Calculations on a surface O atom (bonded to 2 H and Zn; donating an H bond to F, donating an H bond to O; 0.6 Å above the adsorbate-free surface's top heavy atom) beside reacted ClF3 (split into ClF2 (on O and Zn) and F (on Zn)) on hydroxylated wz-ZnO(0001) (5.6 μ-OH nm⁻²) (adsorbate coverage of 0.92 per nm²) with r2SCAN ΔSCF on r2SCAN+rVV10 geometries (remark: its lab check passed, but had no case like this; the slab has an unscreened polarization field; the slab's own field lowers the top's lines by roughly 0.2 eV against the substrate's; other products may be lower) yield an O 1s binding energy (referenced to the vacuum level of the adsorbate-free surface, calibrated to one measured line) of 536.33 eV, an O 1s BE shift from the substrate signal of 3.05 eV and a ΔBE_initial(O 1s) vs. substrate peak of 1.13 eV.
With r2SCAN ΔSCF on r2SCAN+rVV10 geometries, we obtain for a surface O atom (bonded to Hf, and to Hf of the adsorbate; level with the adsorbate-free surface's top heavy atom) beside the adsorbed product of the step O-H* + O-Hf(OtBu)3* → (O)2Hf(OtBu)2* + tBuOH (earlier: Hf(OtBu)4 binds at O-H and loses OtBu as tBuOH) on hydroxylated (-111) face of monoclinic-phase HfO2 bearing 2.3 terminal and 2.3 bridging OH groups per square nanometer (adsorbate coverage of 0.76 per nm²) (remark: its lab check passed, but had no case like this; the product may have lower forms) an O 1s binding energy (referenced to the vacuum level of the adsorbate-free surface, calibrated to one measured line) of 534.49 eV, an O 1s BE shift from the substrate signal of -0.72 eV, a ΔBE_initial(O 1s) vs. substrate peak of -0.78 eV and a final-state contribution to the O 1s core-level shift relative to the substrate peak of 0.06 eV.
With HSE06 ΔSCF on r2SCAN+rVV10 geometries, we obtain for a surface O atom (bonded to 3 Zr, and to Ga of the adsorbate; 0.6 Å below the adsorbate-free surface's top heavy atom) beside intact adsorbed GaMe3 on bare monoclinic ZrO2(-111) (coverage 0.75 per nm²) (remark: its lab check passed, but had no case like this) an O 1s binding energy (referenced to the vacuum level of the adsorbate-free surface, calibrated to one measured line) of 535.30 eV and an O 1s BE shift from the substrate signal of 0.12 eV.
With HSE06 ΔSCF on r2SCAN+rVV10 geometries, we obtain for a surface O atom (bonded to H and Si, and to Nb of the adsorbate; 3.3 Å below the adsorbate-free surface's top heavy atom) beside intact adsorbed NbCl5 on α-cristobalite SiO2(101) with 2.4 OSiMe3 and 2.4 OH per nm² (coverage 0.61 per nm²) (remark: its lab check passed, but had no case like this; one of several forms of this termination) an O 1s binding energy (referenced to the vacuum level of the adsorbate-free surface, calibrated to one measured line) of 538.65 eV and an O 1s BE shift from the substrate signal of 1.42 eV.
Calculations on a surface O atom (bonded to Pt, and to Ru of the adsorbate; 0.9 Å above the adsorbate-free surface's top heavy atom) beside the adsorbed product of the step RuCp2 → Ru(C5H5)* + C5H5* on Pt(111) surface with a 1/4 ML (2×2) oxygen overlayer in fcc hollow sites (adsorbate coverage of 0.94 per nm²) with r2SCAN ΔSCF on r2SCAN+rVV10 geometries (remark: its lab check passed, but had no case like this; the program warned about the relaxation's electronic state; the product may have lower forms) yield a BE(O 1s) relative to the Fermi edge with single-line experimental calibration of 529.53 eV.
With r2SCAN ΔSCF on r2SCAN+rVV10 geometries, we obtain for a surface O atom (bonded to H and 2 Ti; donating an H bond to N; level with the adsorbate-free surface's top heavy atom) beside the adsorbed product of the step N2H4 → NHNH2* + H* (N2H4 dissociates at a bond to H) on clean rutile TiO2(110) surface (adsorbate coverage of 0.87 per nm²) (remark: the product may have lower forms) an O 1s binding energy (referenced to the vacuum level of the adsorbate-free surface, calibrated to one measured line) of 537.10 eV, an O 1s BE shift from the substrate signal of 1.04 eV, a ΔBE_initial(O 1s) vs. substrate peak of -0.07 eV and a final-state contribution to the O 1s core-level shift relative to the substrate peak of 1.11 eV.
With r2SCAN ΔSCF on r2SCAN+rVV10 geometries, we obtain for a surface O atom (bonded to 3 Al; 2.8 Å below the adsorbate-free surface's top heavy atom) beside intact adsorbed pyridine on bare amorphous Al2O3 (coverage 0.90 per nm²) (remark: one small patch, and a learned potential made the glass; a bond of the surface opens) an O 1s binding energy (referenced to the vacuum level of the adsorbate-free surface, calibrated to one measured line) of 536.41 eV, an O 1s BE shift from the substrate signal of -0.46 eV, a ΔBE_initial(O 1s) vs. substrate peak of -0.41 eV and a final-state contribution to the O 1s core-level shift relative to the substrate peak of -0.05 eV.
With PBEsol ΔSCF on r2SCAN+rVV10 geometries, we obtain for a surface O atom (bonded to 3 La, and to W of the adsorbate; 0.7 Å below the adsorbate-free surface's top heavy atom) beside the adsorbed product of the step O-H* + WF6 → O-WF5* + HF on hydroxyl-terminated hexagonal La2O3(0001) with a surface OH density of 10.0 nm⁻² (adsorbate coverage of 0.83 per nm²) (remark: its lab check passed, but had no case like this; one of several forms of this termination; the surface is metastable, as it has a lower form; the product may have lower forms; a little less sure, as it converged slowly) an O 1s binding energy (referenced to the vacuum level of the adsorbate-free surface, calibrated to one measured line) of 534.06 eV.